First-principles data

Calculations on an O atom (bonded to 1 In and 2 Zn; 3.54 Å from the defect) at interstitial H (charge +1; as a hydroxyl; nearest metals In at 2.6 Å, In at 2.6 Å, Zn at 2.7 Å, Zn at 2.7 Å and In at 3.0 Å) in amorphous multicomponent oxide with In, Ga and Zn cations in a mole ratio of 5:1:6 with HSE06 on r2SCAN geometries (remark: such values missed their lab check; a learned potential made the glass) yield a NQCC C_Q for ¹⁷O of 4.06 MHz.

Calculations on an O atom (bonded to 4 In; 3.02 Å from the defect) at an O vacancy (charge +2; the missing O was bonded to 4 In; nearest metals In at 2.1 Å, In at 2.2 Å, In at 2.4 Å, In at 2.6 Å and In at 3.5 Å) in In-Ga-O in the amorphous phase (In:Ga at. ratio 3:1) with LAK on r2SCAN geometries (remark: such values missed their lab check; a learned potential made the glass; the structure isn't a minimum in HSE06) yield a NQCC C_Q for ¹⁷O of -1.84 MHz.

With r2SCAN, we obtain for an O atom (bonded to 4 In; 3.83 Å from the defect) at interstitial H (charge -1; as a hydroxyl; nearest metals In at 2.4 Å, Ga at 2.5 Å, In at 2.5 Å, In at 2.6 Å and Zn at 2.7 Å) in amorphous multicomponent oxide with In, Ga and Zn cations in a mole ratio of 4:1:1 (remark: such values missed their lab check; a learned potential made the glass; it may ionize in a larger cell; metals trap two of the electrons, and in HSE06 such forms are almost never as stable as charge +1; includes a lasting rearrangement of the glass; the sign means little, as η is near 1) a NQCC C_Q for ¹⁷O of 1.72 MHz and an asymmetry parameter η of the electric field gradient tensor of 0.92.

With r2SCAN, we obtain for an O atom (bonded to 1 In and 2 Ga; 2.92 Å from the defect) at interstitial H (charge -1; as H on metal; nearest metals Ga at 1.5 Å, Ga at 3.0 Å, Ga at 3.0 Å, Ga at 3.2 Å and Ga at 3.3 Å) in amorphous In-Ga oxide (In:Ga = 1:5) (remark: such values missed their lab check; a learned potential made the glass; usually not the lowest form at this charge) a NQCC C_Q for ¹⁷O of 4.55 MHz and an asymmetry parameter η of the electric field gradient tensor of 0.29.

With HSE06 on r2SCAN geometries, we obtain for an O atom (bonded to 2 In, 1 Ga and 1 Zn; 3.20 Å from the defect) at an O vacancy with one H 3.5 Å away (charge -1; as H on metal; the missing O was bonded to 1 Ga and 3 Zn; the metals nearest to the vacant site are Zn at 1.5 Å, Ga at 1.7 Å, Zn at 2.0 Å, In at 3.3 Å and Ga at 3.5 Å) in amorphous multicomponent oxide with In, Ga and Zn cations in a mole ratio of 3:2:1 (remark: such values missed their lab check; a learned potential made the glass; metals trap two of the electrons, and in HSE06 such forms are almost never as stable as charge +1) a NQCC C_Q for ¹⁷O of -2.31 MHz.

Calculations on an O atom (bonded to 1 In and 2 Ga; 2.60 Å from the defect) at an O vacancy (charge 0; the missing O was bonded to 3 In and 1 Ga; nearest metals Ga at 1.6 Å, In at 2.1 Å, In at 2.6 Å, In at 2.6 Å and Ga at 3.6 Å) in amorphous In-Ga oxide (In:Ga = 1:1) with HSE06 on r2SCAN geometries (remark: such values missed their lab check; a learned potential made the glass; the sign means little, as η is near 1) yield a NQCC C_Q for ¹⁷O of 3.42 MHz.

With HSE06 on r2SCAN geometries, we obtain for an O atom (bonded to 4 In; 2.92 Å from the defect) at interstitial H (charge -1; as a hydroxyl; nearest metals In at 2.4 Å, In at 2.5 Å, In at 2.7 Å, In at 2.9 Å and In at 2.9 Å) in amorphous In2O3 (remark: such values missed their lab check; a learned potential made the glass; it may ionize in a larger cell; metals trap two of the electrons, and in HSE06 such forms are almost never as stable as charge +1; includes a lasting rearrangement of the glass) a NQCC C_Q for ¹⁷O of -1.07 MHz.

Calculations on an O atom (bonded to 1 Ga and 3 Zn; 3.10 Å from the defect) at interstitial H (charge -1; as a hydroxyl; nearest metals Zn at 2.5 Å, Zn at 2.5 Å, Zn at 2.7 Å, Ga at 2.8 Å and In at 3.1 Å) in amorphous In-Ga-Zn oxide (In:Ga:Zn = 1:1:2) with r2SCAN (remark: such values missed their lab check; a learned potential made the glass; it may ionize in a larger cell; metals trap two of the electrons, and in HSE06 such forms are almost never as stable as charge +1; includes a lasting rearrangement of the glass) yield a NQCC C_Q for ¹⁷O of -3.46 MHz and an asymmetry parameter η of the electric field gradient tensor of 0.80.

Calculations on an O atom (bonded to 3 Ga; 2.73 Å from the defect) at interstitial H (charge -1; as a hydroxyl; nearest metals Ga at 2.4 Å, Ga at 2.4 Å, Ga at 2.6 Å, Ga at 2.6 Å and Ga at 2.6 Å) in amorphous-phase Ga2O3 with HSE06 on r2SCAN geometries (remark: such values missed their lab check; a learned potential made the glass; metals trap two of the electrons; includes a lasting rearrangement of the glass) yield a NQCC C_Q for ¹⁷O of 5.91 MHz.

Calculations on an O atom (bonded to 3 Ga and 1 Zn at 1.93 to 2.05 Å) in amorphous In-Ga-Zn oxide (In:Ga:Zn = 1:4:1) (defect-free, quenched sample 7) with r2SCAN (remark: such values missed their lab check; a learned potential made the glass; the sign means little, as η is near 1) yield a NQCC C_Q for ¹⁷O of 1.16 MHz and an asymmetry parameter η of the electric field gradient tensor of 0.96.

Calculations on an O atom (bonded to 3 In; 3.11 Å from the defect) at an O vacancy with one H 2.7 Å away (charge -1; as H on metal; the missing O was bonded to 1 In, 1 Ga and 1 Zn; the metals nearest to the vacant site are Zn at 1.8 Å, In at 1.8 Å, In at 2.8 Å, In at 2.9 Å and Ga at 3.1 Å) in amorphous multicomponent oxide with In, Ga and Zn cations in a mole ratio of 4:2:3 with r2SCAN (remark: such values missed their lab check; a learned potential made the glass; metals trap two of the electrons, and in HSE06 such forms are almost never as stable as charge +1) yield a NQCC C_Q for ¹⁷O of 3.56 MHz and an asymmetry parameter η of the electric field gradient tensor of 0.34.

With r2SCAN, we obtain for an O atom (bonded to 3 Ga; 2.64 Å from the defect) (the higher in coupling of 2 such) at an O vacancy holding one H (charge +1; as H on metal; the missing O was bonded to 2 Ga and 1 Zn; nearest metals Zn at 1.7 Å, Ga at 1.8 Å, Ga at 3.1 Å, Ga at 3.3 Å and Ga at 3.3 Å) in Ga-Zn-O in the amorphous phase (Ga:Zn at. ratio 2:1) (remark: such values missed their lab check; a learned potential made the glass) a NQCC C_Q for ¹⁷O of 5.36 MHz and an asymmetry parameter η of the electric field gradient tensor of 0.35.

Calculations on an O atom (bonded to 2 In and 1 Ga; 3.11 Å from the defect) at an O vacancy holding one H (charge -1; as H on metal; the missing O was bonded to 1 In and 2 Ga; nearest metals Ga at 1.7 Å, Ga at 1.9 Å, In at 1.9 Å, In at 3.2 Å and In at 3.3 Å) in In-Ga-O in the amorphous phase (In:Ga at. ratio 2:1) with LAK on r2SCAN geometries (remark: such values missed their lab check; a learned potential made the glass; it may ionize in a larger cell; metals trap two of the electrons, and in HSE06 such forms are almost never as stable as charge +1) yield a NQCC C_Q for ¹⁷O of 4.30 MHz.

Calculations on an O atom (bonded to 4 Zn; to 3 Zn without the defect; 3.91 Å from the defect) at an O vacancy with one H 2.9 Å away (charge -1; as H on metal; the missing O was bonded to 4 Zn; the metals nearest to the vacant site are Zn at 1.1 Å, Zn at 1.6 Å, Zn at 2.2 Å, Zn at 3.2 Å and Zn at 3.3 Å) in amorphous multicomponent oxide with In, Ga and Zn cations in a mole ratio of 1:1:4 with r2SCAN (remark: such values missed their lab check; a learned potential made the glass; metals trap two of the electrons, and in HSE06 such forms are almost never as stable as charge +1; includes a lasting rearrangement of the glass) yield a NQCC C_Q for ¹⁷O of 1.34 MHz and an asymmetry parameter η of the electric field gradient tensor of 0.61.

Calculations on an O atom (bonded to 2 In and 1 Ga; 3.42 Å from the defect) at interstitial H (charge -1; as a hydroxyl; nearest metals Ga at 2.4 Å, Ga at 2.8 Å, Zn at 2.8 Å, In at 2.9 Å and In at 3.1 Å) in amorphous multicomponent oxide with In, Ga and Zn cations in a mole ratio of 2:3:1 with HSE06 on r2SCAN geometries (remark: such values missed their lab check; a learned potential made the glass; it may ionize in a larger cell; metals trap two of the electrons, and in HSE06 such forms are almost never as stable as charge +1; includes a lasting rearrangement of the glass) yield a NQCC C_Q for ¹⁷O of 5.20 MHz.

With HSE06 on r2SCAN geometries, we obtain for an O atom (bonded to 3 In and 1 Ga at 2.00 to 2.34 Å) in amorphous multicomponent oxide with In, Ga and Zn cations in a mole ratio of 10:1:1 (pristine, quenched model 6) (remark: such values missed their lab check; a learned potential made the glass) a NQCC C_Q for ¹⁷O of -2.90 MHz.